First-principles data

| formula | symmetry | case | theory | mean outward relaxation of the nearest neighbours around the defect [Å] | maximum host-atom displacement [Å] |
|---|---|---|---|---|---|
| Cd4SSe3 | C2/m | neutral S vacancy, 32-atom cell | r2SCAN | 0.231 | 0.255 |
| CrRh6Ga | P4/mmm | neutral Ga-on-Rh antisite (next to 4 Ga and 8 Rh), 32-atom cell | r2SCAN | 0.009 | 0.095 |
| Y2RhPt5 | Pbam, #55 | neutral Pt-on-Y antisite defect, 32-atom cell | r2SCAN | -0.074 | 0.120 |
| La2Cu4Ga3Sn | P-4m2, #115 | neutral Cu-on-Ga antisite defect (5-fold site), 30-atom cell | r2SCAN | 0.061 | 0.135 |
| Au5Ag3In6Sn2 | Pmm2, #25 | neutral In-on-Ag antisite defect (site 3 of 3), 32-atom cell | r2SCAN | 0.079 | 0.197 |
| HfZr2S4Se2 | P-3m1, #164 | neutral Zr-on-Hf antisite defect, 63-atom cell | r²SCAN+D3(BJ) | 0.020 | 0.021 |
| Au7Ag2 | P-31m, #162 | neutral Ag-site vacancy, 27-atom cell | r2SCAN | -0.047 | 0.072 |
| chalcopyrite Ga0.5Al0.5As | - | neutral Ga-on-As antisite defect, 40-atom cell | r2SCAN | 0.045 | 0.099 |
| GaAlSeS | P3m1, #156 | neutral S-site vacancy, 36-atom cell | r²SCAN+D3(BJ) | -0.197 | 0.210 |
| Y2PtAl6Ge4 | R-3m, #166 | neutral Pt-on-Ge antisite defect (7-fold site), 52-atom cell | r2SCAN | -0.092 | 0.119 |
| Mg3BN3 (magnesium boron nitride) | P4/mmm, #123 | neutral Mg-site vacancy (4-fold site), 56-atom cell | r2SCAN | 0.090 | 0.130 |
| Ca2CdSbBi | Cmc21 | neutral Sb-on-Cd antisite, 30-atom cell | r2SCAN | 0.212 | 0.489 |
| Sc6IrO12 | R-3, #148 | neutral Ir-on-Sc antisite defect, 38-atom cell | r2SCAN | -0.111 | 0.239 |
| TiRh2Si | I4/mmm, #139 | neutral Ti-on-Rh antisite defect, 32-atom cell | r2SCAN | 0.021 | 0.138 |
| Sc3InAl3N7 | Cm, #8 | neutral Al-site vacancy (site 3 of 3), 42-atom cell | r2SCAN | 0.188 | 0.230 |
| YNiB4 | I4/mmm, #139 | neutral Y-site vacancy (site 2 of 2), 24-atom cell | r2SCAN | -0.004 | 0.139 |
| CaAl3Ge | P1, #1 | neutral Al-on-Ge antisite defect, 25-atom cell | PBEsol | 0.007 | 0.032 |
| RhCo4Ga5 | P4/mmm, #123 | neutral Co-site vacancy (next to 6 Co and 8 Ga), 40-atom cell | r2SCAN | -0.018 | 0.042 |
| RhCu2Al4 | Cmmm, #65 | neutral Al-site vacancy (12-fold site), 42-atom cell | r2SCAN | -0.041 | 0.095 |
| Sn6Ge5Si | P3m1 | neutral Sn vacancy (site 6 of 6), 36-atom cell | r2SCAN | -0.557 | 0.616 |
| Ti4InN2S | P-6m2, #187 | neutral S-site vacancy, 32-atom cell | r2SCAN | 0.013 | 0.036 |
| La8Ir3Te4Se | R-3m | neutral La vacancy (next to 3 Ir and 3 Te), 32-atom cell | r2SCAN | -0.144 | 0.179 |
| ordered MoS1.5Te0.5 | P-3m1, #164 | neutral Te-on-S antisite defect (site 2 of 3), 36-atom cell | r²SCAN+D3(BJ) | 0.119 | 0.145 |
| Pt2CuZn | P4/mmm, #123 | neutral Pt-site vacancy, 32-atom cell | r2SCAN | -0.052 | 0.072 |